Calculated properties

Compound & Symmetry & Method & Remark & ΔH$_{mix}$ from the Fm$\bar{3}$m end members Au and Pt [meV atom⁻¹] \\
\hline
intermetallic PtAu & P4/mmm & PW91 & - & 95.17 \\
L12 PtAu$_3$ & - & DFT (PBEsol) & doubtful: it includes the strain energy of another functional's geometry & 42.66 \\